Simulation summary

According to transition-state theory on r2SCAN+rVV10, the reaction MoO2Cl2 → MoO2Cl* + Cl* at a full inhibitor layer of aniline (bound by aniline → C6H6N* + H*; 1.7 per nm²) on pristine amorphous HfO2 (1.19 nm² cell, gas at 10 Pa) (remark: not checked against measurements; from a constrained structure, not a true saddle; in the adsorbed product the ligand only bridges to the surface; no saddle was found; one patch of a glass that a learned potential made; the product can fall back, so it assumes a further step that takes 1 s; with estimated vibrations) has a log10 of the net turnover frequency in s⁻¹ at 250 °C, neglecting competing reactions of -4.9, a log10 of the net turnover frequency in s⁻¹ at 400 °C, neglecting competing reactions of -5.5 and a log10 of the net turnover frequency in s⁻¹ at 550 °C, neglecting competing reactions of -6.9.
According to transition-state theory on r2SCAN+rVV10, the reaction [C8H18O3P]H* + Ru(EtCp)2 → [C8H18O3P]Ru(EtCp)* + EtCpH (Ru(EtCp)2 = bis(ethylcyclopentadienyl)ruthenium) at a full inhibitor layer of octylphosphonic acid (bound by OctPO3H2 → PC8H18O3* + ½ H2; 5.7 per nm²) on Ru (0001), bare (1.57 nm² cell, gas at 10 Pa) (remark: not checked against measurements; a lower path may exist; an inhibitor lifts off the surface, over an unknown barrier; from a constrained structure, not a true saddle; the final products' energy is unknown; with estimated vibrations) has a log10 of the net turnover frequency in s⁻¹ at 150 °C, neglecting competing reactions of -129.8, a log10 of the net turnover frequency in s⁻¹ at 250 °C, neglecting competing reactions of -105.3 and a log10 of the net turnover frequency in s⁻¹ at 350 °C, neglecting competing reactions of -88.6.
At the transition-state theory on rev-vdW-DF2//r2SCAN+rVV10 level, the reaction Si-H* + MoCl5 → Si-Cl* + MoHCl4 at a full inhibitor layer of butanethiol (bound by BuSH + NH2* → C4H9S* + NH3; 3.4 per nm²), less one molecule per cell, on NH2- and H-passivated Si(100)-(2×1) with one of each on every dimer and the NH2 groups lined up on a single side of the row (1.18 nm² cell, gas at 10 Pa) (remark: not checked against measurements; an electron may have moved between the precursor and the surface; with estimated vibrations) shows a log10 of the net turnover frequency in s⁻¹ at 250 °C, neglecting competing reactions of 0.4, a log10 of the net turnover frequency in s⁻¹ at 400 °C, neglecting competing reactions of 0.2 and a log10 of the net turnover frequency in s⁻¹ at 550 °C, neglecting competing reactions of 0.1.
At the transition-state theory on r2SCAN+rVV10 level, the reaction MoO2(acac)2 → MoO(acac)2* + O* (MoO2(acac)2 = bis(acetylacetonato)dioxomolybdenum) on bare Cu(111) (1.48 nm² cell, gas at 10 Pa) (remark: this method missed its lab check on sticking probabilities; the path was followed in a higher electronic state; the product can fall back, so it assumes a further step that takes 1 s; with estimated vibrations) shows a log10 of the net turnover frequency in s⁻¹ at 150 °C, neglecting competing reactions of -11.9, a log10 of the net turnover frequency in s⁻¹ at 250 °C, neglecting competing reactions of -9.9, a log10 of the net turnover frequency in s⁻¹ at 350 °C, neglecting competing reactions of -8.6 and a log10 of the net turnover frequency in s⁻¹ at 450 °C, neglecting competing reactions of -8.0.
According to transition-state theory on optB88-vdW//r2SCAN+rVV10, the reaction Ti(NMe2)4 → Ti(NMe2)3* + NMe2* (Ti(NMe2)4 = tetrakis(dimethylamido)titanium) on non-crystalline RuO2 skin on Ru(0001) carrying 3.8 OH groups per nm² (native oxide of ruthenium, modelled) (1.57 nm² cell, gas at 10 Pa) (remark: r2SCAN+rVV10 missed its lab check on sticking probabilities; includes a change of the surface's moments; includes a rearrangement of the surface; its electronic state is in doubt; one patch of a glass that a learned potential made; other bonds change too; the product can fall back, so it assumes a further step that takes 1 s; with estimated vibrations) has a log10 of the net turnover frequency in s⁻¹ at 150 °C, neglecting competing reactions of -7.2, a log10 of the net turnover frequency in s⁻¹ at 250 °C, neglecting competing reactions of -6.0, a log10 of the net turnover frequency in s⁻¹ at 350 °C, neglecting competing reactions of -5.1 and a log10 of the net turnover frequency in s⁻¹ at 450 °C, neglecting competing reactions of -4.6.
According to transition-state theory on r2SCAN+rVV10, the reaction O-H* + Mo(PhEt)2 → O-Mo(PhEt)(PhEt·H)* (Mo(PhEt)2 = bis(ethylbenzene)molybdenum) on a-Si2N2O with NH2, OH and NH surface densities of 1.7, 3.4 and 3.4 nm⁻² (1.18 nm² cell, gas at 10 Pa) (remark: this method missed its lab check on sticking probabilities; a higher saddle may lie on the way; a lower path may exist; an unconfirmed saddle; from a constrained structure, not a true saddle; its edge-sharing tetrahedra may be unusually reactive; one patch of a glass that a learned potential made; the product can fall back, so it assumes a further step that takes 1 s; the slab has a lower form) has a log10 of the net turnover frequency in s⁻¹ at 150 °C, neglecting competing reactions of -13.8, a log10 of the net turnover frequency in s⁻¹ at 250 °C, neglecting competing reactions of -14.0, a log10 of the net turnover frequency in s⁻¹ at 350 °C, neglecting competing reactions of -14.2 and a log10 of the net turnover frequency in s⁻¹ at 450 °C, neglecting competing reactions of -14.3.
According to transition-state theory on optB88-vdW//r2SCAN+rVV10, the reaction MoO2Cl2 → MoO2Cl* + Cl* at a full inhibitor layer of acetic acid (bound by AcOH → C2H3O2* + ½ H2; 5.2 per nm²) on bare cubic TaN(100), distorted (1.54 nm² cell, gas at 10 Pa) (remark: not checked against measurements; no saddle was found; the adsorbed precursor is ionized, so this holds only at about one per cell; the ideal slab's distortion is peculiar to this cell; the product can fall back, so it assumes a further step that takes 1 s; the products lie above the transition state; with estimated vibrations) has a log10 of the net turnover frequency in s⁻¹ at 250 °C, neglecting competing reactions of -25.0, a log10 of the net turnover frequency in s⁻¹ at 400 °C, neglecting competing reactions of -22.8 and a log10 of the net turnover frequency in s⁻¹ at 550 °C, neglecting competing reactions of -21.4.
According to transition-state theory on r2SCAN+rVV10, the reaction O-H* + Ru(tmm)(CO)3 → O-Ru(CO)3(tmm·H)* (Ru(tmm)(CO)3 = tricarbonyl(trimethylenemethane)ruthenium) at a full inhibitor layer of 1,3-diisopropylimidazol-2-ylidene (bound by IiPr + H* → C9H17N2*; 0.7 per nm²) on a-SiO2 with an OH site density of 4.1 sites/nm² (1.45 nm² cell, gas at 10 Pa) (remark: not checked against measurements; one patch of a glass that a learned potential made; the product can fall back, so it assumes a further step that takes 1 s; the slab has a lower form; with estimated vibrations) has a log10 of the net turnover frequency in s⁻¹ at 150 °C, neglecting competing reactions of -6.2, a log10 of the net turnover frequency in s⁻¹ at 250 °C, neglecting competing reactions of -7.4 and a log10 of the net turnover frequency in s⁻¹ at 350 °C, neglecting competing reactions of -8.5.
According to transition-state theory on HSE06-D3(BJ)//r2SCAN+rVV10, the reaction Ru(tmm)(CO)3 → Ru(tmm)(CO)2* + CO (Ru(tmm)(CO)3 = tricarbonyl(trimethylenemethane)ruthenium) at a full inhibitor layer of (dimethylamino)trimethylsilane (bound by SiMe3(NMe2) → SiC4H12N* + CH3*; 0.9 per nm²) on pristine amorphous Al2O3 (1.11 nm² cell, gas at 10 Pa) (remark: not checked against measurements; an unconfirmed saddle; one patch of a glass that a learned potential made; the separated products may be too high; with estimated vibrations) has a log10 of the net turnover frequency in s⁻¹ at 150 °C, neglecting competing reactions of -10.3, a log10 of the net turnover frequency in s⁻¹ at 250 °C, neglecting competing reactions of -8.5 and a log10 of the net turnover frequency in s⁻¹ at 350 °C, neglecting competing reactions of -7.2.
According to transition-state theory on rev-vdW-DF2//r2SCAN+rVV10, the reaction C3H7Cl2Si* + H2 → C3H8Cl2Si + H* at a full inhibitor layer of trichloro(propyl)silane (bound by Si(nPr)Cl3 → SiC3H7Cl2* + Cl*; 1.7 per nm²) on bare TiN(100) (1.78 nm² cell, gas at 10 Pa) (remark: r2SCAN+rVV10 missed its lab check on layers' densities and losses; the loss may only thin the layer) has a log10 of the net turnover frequency in s⁻¹ at 150 °C, neglecting competing reactions of -15.3, a log10 of the net turnover frequency in s⁻¹ at 250 °C, neglecting competing reactions of -10.9, a log10 of the net turnover frequency in s⁻¹ at 350 °C, neglecting competing reactions of -7.9 and a log10 of the net turnover frequency in s⁻¹ at 450 °C, neglecting competing reactions of -5.8.
According to transition-state theory on rev-vdW-DF2//r2SCAN+rVV10, the reaction [C4H7O]* + Ru(tmm)(CO)3 → [C4H7O]Ru(tmm)(CO)2* + CO (Ru(tmm)(CO)3 = tricarbonyl(trimethylenemethane)ruthenium) at a full inhibitor layer of butanal (bound by butanal → C4H7O* + ½ H2; 6.1 per nm²) on Co (0001), bare (1.47 nm² cell, gas at 10 Pa) (remark: not checked against measurements; from a constrained structure, not a true saddle; the final products' energy is unknown; with estimated vibrations) has a log10 of the net turnover frequency in s⁻¹ at 150 °C, neglecting competing reactions of -74.0, a log10 of the net turnover frequency in s⁻¹ at 250 °C, neglecting competing reactions of -60.1 and a log10 of the net turnover frequency in s⁻¹ at 350 °C, neglecting competing reactions of -50.6.
According to transition-state theory on rev-vdW-DF2//r2SCAN+rVV10, the reaction [C4H9S]* + WF6 → F* + [C4H9S]WF5* at a full inhibitor layer of butanethiol (bound by BuSH → C4H9S* + ½ H2; 6.1 per nm²) on W (110), bare (1.48 nm² cell, gas at 10 Pa) (remark: not checked against measurements; a higher saddle may lie on the way; an inhibitor lifts off the surface, over an unknown barrier; from a constrained structure, not a true saddle; includes a rearrangement of the surface; the adsorbed precursor is ionized, so this holds only at about one per cell; the product can fall back, so it assumes a further step that takes 1 s; the top may be a constrained point on the way into the layer; with estimated vibrations) has a log10 of the net turnover frequency in s⁻¹ at 250 °C, neglecting competing reactions of -18.7, a log10 of the net turnover frequency in s⁻¹ at 400 °C, neglecting competing reactions of -17.6 and a log10 of the net turnover frequency in s⁻¹ at 550 °C, neglecting competing reactions of -16.9.